With PW91, we obtain for shandite-type Ni3Sn2S2 an electronic density of states near the Fermi level (within about 0.2 eV) of 0.498 states/eV per atom. Calculations on Al2 Ta1 Ti1 in P4/mmm with r²SCAN (remark: doubtful) yield a Fermi velocity averaged over the Fermi surface of 4.132 10⁵ m/s. With r²SCAN, we obtain for Ag1 Al2 Cu1 in Fm-3m an electronic density of states near the Fermi level (within about 0.2 eV) of 0.354 states/eV per atom and a Fermi velocity averaged over the Fermi surface of 8.653 10⁵ m/s. Calculations on Ba2 Cl3 F1 in Pn-3m with LDA (remark: doubtful: the cell and its end members may not have kept one structure) yield a BaF2–BaCl2 mixing energy (Fm-3m endmembers as reference) of 133.4 meV/atom. Calculations on B1 ZrN (under biaxial strain of -2.25% in the (001) plane) with WC (remark: without LO-TO splitting) yield a highest-frequency Γ mode without LO–TO splitting of 568 cm^-1. With r²SCAN, we obtain for Cd1 Se2 Sn1 in P-4m2 an E_f of -0.39 eV per atom. Calculations on zinc-blende AlP in F-43m (under biaxial strain of -1.5% in the (001) plane) with GGA-PBEsol yield a lowest optical phonon frequency at Γ (imaginary shown as negative) of 441.9 cm^-1, a κ_l,avg (300 K) of 88.53 W m⁻¹ K⁻¹, a lattice contribution to the thermal conductivity normal to the c axis at 300 K of 87.78 W m⁻¹ K⁻¹, a lattice thermal conductivity in the c direction at 300 K of 90.05 W m⁻¹ K⁻¹ and a mean phonon thermal conductivity κ_ph at 300 K, excluding phonon-isotope scattering of 88.53 W m⁻¹ K⁻¹. In the lab, unstrained AlP (cubic, F-43m) shows a thermal conductivity of 92 W/(m K). In the lab, unstrained AlP (zincblende, F-43m) shows a thermal conductivity of 90 W/(m K) (298 K). Calculations on GaBNAs in P-6m2 with LDA yield a lowest optical phonon frequency at Γ (imaginary shown as negative) of 30.79 cm^-1.